Simulation summary

SrNi2(AsO4)2 in R-3 (T/K = 300) was studied in r2SCAN+U, where its lattice thermal conductivity within one 100 nm grain (a) equals 1.9 W/(m K), its lattice thermal conductivity within one 100 nm grain (b) equals 1.9 W/(m K) and its lattice thermal conductivity within one 100 nm grain (c) equals 1.1 W/(m K).

Au2SnF8 in P-1 (T/K = 300) was studied in r2SCAN+rVV10, where its lattice thermal conductivity within one 100 nm grain (a) equals 1.7 W/(m K), its lattice thermal conductivity within one 100 nm grain (b) equals 1.2 W/(m K) and its lattice thermal conductivity within one 100 nm grain (c) equals 1.4 W/(m K).